Simulation summary

formula  case  functional  remark  result
glassy In₂O₃  O vacancy (charge +1; the missing O was bonded to 4 In; nearest metals In at 2.0 Å, In at 2.2 Å, In at 2.3 Å, In at 2.7 Å and In at 3.4 Å)  LAK on r2SCAN geometries  not checked against measurements; a learned potential made the glass; it may ionize in a larger cell; this form is never the stable one in HSE06  standard deviation of the whole ESR pattern from In, Ga and H hyperfine splittings 200.8 mT; standard deviation of the whole ESR pattern from In, Ga and H hyperfine splittings (without the nucleus that adds most) 88.7 mT; participation ratio of the spin (as a share of a cell of about 180 atoms) 0.076
a-InZnO (In:Zn = 1:2)  O vacancy holding one H (charge 0; as H on metal; the missing O was bonded to 4 Zn; nearest metals Zn at 1.7 Å, Zn at 1.8 Å, Zn at 2.3 Å, Zn at 3.2 Å and Zn at 3.4 Å)  LAK on r2SCAN geometries  not checked against measurements; a learned potential made the glass; this form is never the stable one in HSE06  standard deviation of the whole ESR pattern from In, Ga and H hyperfine splittings 602.8 mT; standard deviation of the whole ESR pattern from In, Ga and H hyperfine splittings (without the nucleus that adds most) 3.6 mT; participation ratio of the spin (as a share of a cell of about 160 atoms) 0.038
amorphous indium gallium zinc oxide with an atomic ratio of In:Ga:Zn = 2:1:3  O vacancy (charge +1; the missing O was bonded to 2 In, 1 Ga and 1 Zn; nearest metals In at 1.9 Å, Zn at 2.2 Å, Ga at 2.3 Å, In at 2.8 Å and Zn at 3.7 Å)  HSE06 on r2SCAN geometries  not checked against measurements; a learned potential made the glass; this form is never the stable one in HSE06  standard deviation of the whole ESR pattern from In, Ga and H hyperfine splittings 291.0 mT; standard deviation of the whole ESR pattern from In, Ga and H hyperfine splittings (without the nucleus that adds most) 16.9 mT; participation ratio of the spin (as a share of a cell of about 160 atoms) 0.047
amorphous In-Ga-Zn oxide (In:Ga:Zn = 1:4:1)  O vacancy (charge +1; the missing O was bonded to 1 In and 2 Ga; nearest metals Ga at 1.8 Å, Ga at 1.9 Å, In at 2.2 Å, Ga at 3.0 Å and Ga at 3.2 Å)  r²SCAN  not checked against measurements; a learned potential made the glass; this form is never the stable one in HSE06  standard deviation of the whole ESR pattern from In, Ga and H hyperfine splittings 50.8 mT; standard deviation of the whole ESR pattern from In, Ga and H hyperfine splittings (without the nucleus that adds most) 22.3 mT; participation ratio of the spin (as a share of a cell of about 170 atoms) 0.045